SnReS4 [P2/m] / r2SCAN+rVV10 / mean distance from the Re site to its 6 nearest neighbours 2.398 Å